Task: estimate the r2SCAN meta-GGA result for a HfVTc(011) slab [Imma, no. 74].
Answer: surface energy per unit area 3.0 J/m^2

Q: What does r2SCAN meta-GGA give for the (110) surface of MnRu2Al3 [P4/mmm]?
A: The surface energy per unit area is 2.1 J/m^2.